formula  symmetry  system  functional  calculated band gap Eg [eV]
Al3 Cu2 Pd1  P4/mmm, No. 123  (001) in-plane biaxial strain of -1.6%  revTPSS  0.00
LaFe2C2  I4/mmm  -  PBEsol+SOC  0.00